Computed values

formula	space group	case	method	remark	result
an O vacancy near the interface of HfO2 on Si(001)	-	6.5 Å into the amorphous HfO2 from interface 1, the upper (001) face of Si against HfO2, at a site bonded to 3 Hf	HISS	one site in one model; a lower structure may be missing; the same calculation in HSE06 missed its lab check	Hubbard U of the defect level, U_eff, with q = +1 as the middle charge state 0.54 eV
Sb_4 on fully CH₃-terminated Si(111) (one CH₃ on each top Si atom)	-	lowest-energy geometry found, no chemical reaction with the support	r2SCAN+rVV10	this method missed its lab check	−E_form per atom of the adsorbed cluster, relative to isolated adatoms (positive = stable) 2.22 eV; mean adsorption energy per atom relative to free atoms (positive = exothermic) 2.37 eV; energy required to break up into separate 2- and 2-atom clusters on the surface 3.32 eV
aminated (001) surface of monoclinic HfO₂ with 3.8 bridging NH₂ and 3.8 bridging OH groups per nm²	-	surface Hf atom (bonded to 5 O and N, and to Cl of the adsorbate; 1.2 Å below the adsorbate-free surface's top heavy atom) beside reacted SiMe3Cl (split into C3H9Si (on N) and Cl (on Hf)), coverage 0.95 × 10¹⁴ cm⁻²	PBEsol ΔSCF on r2SCAN+rVV10 geometries	its lab check passed, but had no case like this; the surface is metastable, as it has a lower form; its calibration, in a metal, may not carry over; other products may be lower; less sure for a transition metal in a compound	binding energy E_b of the hafnium 4f7/2 level with respect to the vacuum level of the surface without adsorbates (calibrated to one measured line) 20.19 eV
amorphous In-Ga-Zn-O (In:Ga:Zn = 5:1:3)	-	Zn atom (bonded to 4 O at 1.91 to 2.07 Å), no defects, quench #1	r2SCAN	such values missed their lab check; a learned potential made the glass	QCC C_Q for Zn-67 -23.0 MHz; quadrupolar asymmetry parameter η_Q 0.47
Pt2Mo-type VNi₂	-	-	PBEsol	not checked against measurements	product of bulk resistivity and electron mean free path for current along a, with constant mean free path 4.23 ×10⁻¹⁶ Ω m²; ρ₀λ product along b (constant mean free path approximation) 6.37 ×10⁻¹⁶ Ω m²; ρ₀λ product along c (constant mean free path approximation) 18.2 ×10⁻¹⁶ Ω m²; (ρ₀λ)_avg, average over transport directions, constant mean free path 6.69 ×10⁻¹⁶ Ω m²
IrF(ads) → Ir(ads) + F(ads) on B-covered Ir(211) (16.4 B atoms/nm²)	-	1.09 nm² of surface per periodic cell	optB88-vdW//rev-vdW-DF2	the same calculation in rev-vdW-DF2 missed its lab check on clean surfaces' barriers; the surface itself rearranges; an adsorbed state may be short-lived; the saddle has no imaginary mode on a rigid slab	reverse E_a relative to isolated adsorbed products 1.40 eV
β-Si₃N₄	P6₃/m, #176	pair made of a missing N atom and the H interstitial, charge +2, Cs symmetry, local vibrational mode: the only one	r2SCAN	-	harmonic vibrational frequency 1221 cm^-1; harmonic wavenumber ω for ¹⁵N labelling of a single ¹⁴N site in the vicinity of the defect 1218 cm^-1
gas-phase DI channel e⁻ + RuO₄ → 2e⁻ + RuO₃⁺ + O	-	-	PBE0-D3(BJ)//ωB97X-D3(BJ)	not checked against measurements; the double hybrid and the other functionals disagree	reaction threshold energy from thermochemistry at 0 K 14.63 eV
2-atom Co cluster on α-cristobalite SiO₂(101) at 4.9 F nm⁻²	-	unreacted with the surface	PBEsol	the same calculation in r2SCAN+rVV10 missed its lab check; the flat form isn't level	energy of the heaped or upright form less the flat-lying form 0.42 eV
wurtzite AlN with In on 16.7% of the cation sites	-	(0001) film at +1% biaxial strain, one quasi-random Al40In8N48 cell	r2SCAN	the same calculation in r2SCAN+rVV10 missed its lab check	high-frequency relative permittivity ε_∞ perpendicular to c 4.61; ε_∞ parallel to c 4.78
gaseous Cu(dmp)	-	dmp: 3-dimethylaminopropyl	PBE0-D3(BJ)	-	dipole moment 3.66 D; E_HOMO -4.68 eV; calculated HOMO–LUMO gap 3.73 eV; zero-point vibrational energy 437.5 kJ mol⁻¹; standard molar entropy S°_m(298 K) 389 J/(mol K); harmonic wavenumber of the most intense infrared absorption 2981 cm^-1
gaseous SiF2(NH2)2	-	name: diaminodifluorosilane	ωB97M-V//ωB97X-D3(BJ)	-	energy change of the cation on relaxation from the neutral geometry -1.00 eV
an isolated pair of neutral Co and Sb atoms	-	lowest electronic state found, head-on collision, by centre-of-mass energy	scalar-relativistic MP2	not checked against measurements; far from CCSD(T), as second order isn't enough	minimum interatomic separation R_min in a collision at 1 eV 1.683 Å; minimum interatomic separation R_min in a collision at 3 eV 1.642 Å; minimum interatomic separation R_min in a collision at 10 eV 1.523 Å; minimum interatomic separation R_min in a collision at 30 eV 1.339 Å
the gas-phase dissociation IrCp(CO)(PH3)⁺ → IrCp(PH3) + CO⁺	-	-	ωB97M-V//ωB97X-D3(BJ)	not checked against measurements	0 K dissociation energy 10.45 eV
gaseous RuCpMe(CO)2⁻	-	doublet, anion of: dicarbonyl(cyclopentadienyl)(methyl)ruthenium	ωB97X-D3(BJ)	-	shortest centre–ligand Ru–C bond distance 1.806 Å; longest Ru–C distance from the central atom to a ligand 2.393 Å; smallest angle between two Ru–C bonds at the same Ru atom 86 deg; maximum C–Ru–C valence angle 93 deg; θ_min(C–Ru–Cp) 121 deg; largest C–Ru–Cp(centroid) angle 132 deg
the aqueous cleavage of the Si-O bond of SiF3-OSi(OH)3 (a cluster model of SiO2) by HF	-	3 further explicit waters, etchant at 1 mol/L, associative path	ωB97M-V/C-PCM//B3LYP-D4	this method missed its lab check; the change with temperature is unreliable	base-10 logarithm of the per-bond Eyring rate in s⁻¹ at 80 °C and an etchant concentration of 1 mol L⁻¹ 6.1
(010) surface of fluorinated β-Ga₂O₃, 11.6 F atoms/nm²	-	reaction Ga* + 3 F* + 3 SiH4(g) → Ga vacancy + GaH3(g) + 3 SiH3F(g) at a top Ga atom (originally bonded to 3 F and 2 O), simulation cell with a 1.37 nm² cross-section parallel to the surface	rev-vdW-DF2//r2SCAN+rVV10	r2SCAN+rVV10 missed its lab check on which materials etch; the surface is metastable, as it has a lower form	energy of the overall reaction per atom removed 2.53 eV
substitutional Cu on Al sites at the (112)[11̄0] symmetric tilt grain boundary of θ-phase CuAl₂	-	one antisite atom per 0.83 nm²	PBEsol	not checked against measurements	min E_seg vs. substitutional solute in bulk CuAl₂ (E_seg < 0: segregation favored) -0.75 eV
reaction Ru(cyclo[C(CH(CH3)2)CHCHC(CH2)CHCH])(chd)* → Ru(chd)* + cyclo[C(CH(CH3)2)CHCHC(CH2)CHCH]* on Ru(0001)	-	chd: 1,3-cyclohexadiene	rev-vdW-DF2	this method puts whole depositions too far uphill	surface reaction energy ΔE, each adsorbate in its own cell -0.37 eV
Si₄O₅N₂/Si(001)	-	Si dangling bond (backed by three Si, a centre of the Pb family) near the interface, 0.9 Å into the Si from interface 1, total charge +1, reaction: among the atoms of Si-H + H in a bond of the channel, a step that breaks Si-H and Si-H and forms Si-Si and H-H	r2SCAN	one path at one site in one model; a more direct path may be much lower; the end is hardly a minimum; the end differs between HSE06 and r2SCAN; a lower spin state wasn't relaxed; the same calculation in HSE06 missed its lab check	activation energy for the reverse reaction, E_a,r 0.09 eV
one N atom replacing one O atom in a-InGaZnO₄ at a reduced density of 5.24 g/cm³	-	O site, original bond lengths 2.00 Å (Zn), 2.04 Å (In), 2.05 Å (In), Fermi energy at the CBM, relative to ½N₂ and ½O₂	r2SCAN	a learned potential made the glass; not checked against measurements, and a related check on crystals missed; a single hole may be bound too weakly; one site in one model	energy required to form the defect in charge state 0 4.42 eV
amorphous oxide of Ga and Zn in the atomic ratio 1:2	-	O atom (neighbours Zn at 1.92 Å (which has 4 O), Zn at 1.99 Å (3 O), Zn at 1.99 Å (5 O), Zn at 2.04 Å (4 O); 2.59 Å from the defect) at interstitial H (charge -1; as H on metal; nearest metals Zn at 1.7 Å, Zn at 1.7 Å, Zn at 2.6 Å, Ga at 2.6 Å and Zn at 3.4 Å)	HSE06 ΔSCF on r2SCAN geometries	not checked against measurements; a learned potential made the glass; usually not the lowest form at this charge; without the cell's charged background, about 0.2 eV higher per unit of positive charge	O 1s core-level shift (CLS) from the mean O binding energy in the pristine film -0.74 eV
amorphous In-Ga-Zn-O (In:Ga:Zn = 4:1:1)	-	O atom (bonded to 3 In at 2.08 to 2.17 Å), no defects, quench #2	r2SCAN	such values missed their lab check; a learned potential made the glass	¹⁷O C_Q 3.33 MHz; quadrupolar asymmetry parameter η_Q 0.69
gas-phase ion-pair formation e⁻ + IrCp(CO)(PH3) → IrCp(PH3)⁻ + CO⁺ + e⁻	-	-	PBE0-D3(BJ)//ωB97X-D3(BJ)	not checked against measurements	reaction threshold energy from thermochemistry at 0 K 16.32 eV
gas-phase dissociative electron attachment e⁻ + TaCl3(OiPr) → TaCl2(OiPr) + Cl⁻	-	-	r2SCAN-D4//ωB97X-D3(BJ)	not checked against measurements	reaction threshold energy from thermochemistry at 0 K 0.86 eV
cluster of 4 Ag atoms on TiN(111) where the next N layer is replaced in full by O	-	lowest-energy geometry found, no chemical reaction with the support	RPBE	the same calculation in r2SCAN+rVV10 missed its lab check; a cluster changed between flat and heaped in this method; an idealized termination	−E_form per atom of the adsorbed cluster, relative to isolated adatoms (positive = stable) 0.59 eV; energy required to detach a single atom from the cluster onto the bare surface as an isolated adatom 0.34 eV; energy per atom relative to the bulk metal 0.90 eV; mean adsorption energy per atom relative to free atoms (positive = exothermic) 1.12 eV; energy required to break up into separate 2- and 2-atom clusters on the surface 0.99 eV
gas-phase dissociation SiCl3(acac) → SiCl3 + acac	-	acac: acetylacetonato	r2SCAN-D4//ωB97X-D3(BJ)	not checked against measurements	ΔE_diss(0 K) 3.93 eV
orthorhombic Ca₂Pd₂Ge	Fdd2, #43	DFT-r2SCAN optimised structure, c_0 < a_0 < b_0	PBEsol + Boltzmann transport with a constant mean free path	not checked against measurements	three-axis average of the transverse orbital MR at a field-mean free path product of 100 T nm 3.5 %; three-axis average of the transverse orbital MR at a field-mean free path product of 1000 T nm 120 %; ordinary (orbital) longitudinal magnetoresistance averaged over three axes at a field–mean-free-path product of 100 T nm 1.5 %; ordinary (orbital) longitudinal magnetoresistance averaged over three axes at a field–mean-free-path product of 1000 T nm 18 %
the aqueous cleavage of the Si-Si bond of Si(OH)3-SiH3 (a cluster model of silicon) by water (helped by H3PO4)	-	3 further explicit waters, etchant at 1 mol/L, associative path	LC-ωPBE-D3(BJ)/SMD//B3LYP-D4	this method missed its lab check	Δ‡G at 25 °C (greatest increase from the reactants or any preceding local minimum) 114.3 kJ mol⁻¹; base-10 logarithm of the per-bond Eyring rate in s⁻¹ at 25 °C and an etchant concentration of 1 mol L⁻¹ -7.2
polar orthorhombic (Pca21) Hf0.5Zr0.5O2 with Y on 6.25% of the cation sites, Sc on 6.25% of the cation sites and compensating vacancies on 3.12% of the O sites	-	stress-free, one quasi-random Hf14Zr14Y2Sc2O62 cell, lowest unconstrained path found for polarization reversal in 32 formula units	HSE06 on r2SCAN+rVV10 geometries	not checked against measurements; the polar phase is strongly distorted; its saddle is one of uniform reversal	polarization switching barrier 16.8 meV per formula unit
polar orthorhombic Hf₀.₅Zr₀.₅O₂ (space group 29) with cation-site Ni at 6.25% and compensating O vacancies on 3.12% of the O sublattice	-	zero pressure, single Hf₁₅Zr₁₅Ni₂O₆₂ SQS realization, uniform (no nucleation or domain walls) switching via Pbcm with through-plane O displacement past the cations	r2SCAN+rVV10	not checked against measurements	polarization switching barrier 167.0 meV per formula unit; relative energy of the reversed state (initial state = 0, dopants not redistributed) 26.4 meV per formula unit; half of the polarisation reversal 2P_s along the c-axis 70.0 μC cm⁻²
SiICH₃* on Cu(111)	-	-	rev-vdW-DF2	some starts fell apart, so it may be short-lived	total net Bader charge summed over the adsorbate atoms 0.06 e; ΔΦ upon adsorption (1 adsorbate per 0.9 nm²) -0.76 eV; highest harmonic wavenumber of the adsorbate 2995 cm^-1